At the DD-PBE0 on HSE06 geometries level, the silicon-germanium pair (Siᵢ–Ge_Si) in Si (charge -1, spin 1/2, about Cs symmetry, nucleus: Si with 4 Si at 2.34 to 2.36 Å, 5.05 Å from the atom with the most spin, mean of 2 alike) (remark: probably depends on the cell's size; sensitive to the k-mesh; the isotropic part lacks core polarization) shows a ²⁹Si isotropic hyperfine coupling constant of -38.6 MHz and a ²⁹Si dipolar hyperfine coupling T (A∥ = a_iso + 2T) of -0.37 MHz.
At the r2SCAN on HSE06 geometries level, a native carbon interstitial (Cᵢ) in 3C-SiC (3C polytype, charge +1, spin 1/2, about D2 symmetry, nucleus: Si with 4 C at 1.87 to 1.89 Å, 7.35 Å from the atom with the most spin, mean of 4 alike) (remark: the isotropic part lacks core polarization) shows a ²⁹Si isotropic hyperfine coupling constant of -7.78 MHz and a ²⁹Si dipolar hyperfine coupling T (A∥ = a_iso + 2T) of -0.22 MHz.
According to PBEsol on HSE06 geometries, the vacancy-phosphorus pair (V_Si–P_Ge) in zincblende Si₀.₅Ge₀.₅ (space group F4̄3m) (an ordered alloy, charge -1, spin 1, about C3v symmetry, nucleus: Si with 4 Ge at 2.40 Å, 6.17 Å from the atom with the most spin, mean of 3 alike) (remark: the ground state is unsure; the isotropic part lacks core polarization) has a ²⁹Si isotropic hyperfine coupling constant of -5.11 MHz and a ²⁹Si dipolar hyperfine coupling T (A∥ = a_iso + 2T) of -0.59 MHz.
According to HSE06, gallium at the silicon position (Ga_Si) in beta-Si₃N₄ (charge 0, spin 1/2, about Cs symmetry, nucleus: Si with 4 N at 1.72 to 1.74 Å, 4.22 Å from the atom with the most spin, mean of 2 alike) (remark: the isotropic part lacks core polarization) has a ²⁹Si isotropic hyperfine coupling constant of 1.37 MHz and a ²⁹Si dipolar hyperfine coupling T (A∥ = a_iso + 2T) of -0.18 MHz.
At the DD-PBE0 on HSE06 geometries level, the tin-boron pair (Sn_Si–B_Si) in alpha-quartz SiO₂ (charge 0, spin 1/2, about C1 symmetry, nucleus: Si with 4 O at 1.61 to 1.63 Å, 3.86 Å from the atom with the most spin) (remark: the isotropic part lacks core polarization) shows a ²⁹Si isotropic hyperfine coupling constant of 1.25 MHz and a ²⁹Si dipolar hyperfine coupling T (A∥ = a_iso + 2T) of -0.17 MHz.
At the r2SCAN on HSE06 geometries level, the hydrogen-hydrogen pair (Hᵢ–Hᵢ) in sinoite (Si₂N₂O) (charge +1, spin 1/2, about C1 symmetry, nucleus: Si with 1 O at 1.62 Å and 3 N at 1.72 to 1.73 Å, 2.72 Å from the atom with the most spin) (remark: this charge is never the stable one; the isotropic part lacks core polarization) shows a ²⁹Si isotropic hyperfine coupling constant of -1.31 MHz and a ²⁹Si dipolar hyperfine coupling T (A∥ = a_iso + 2T) of -0.63 MHz.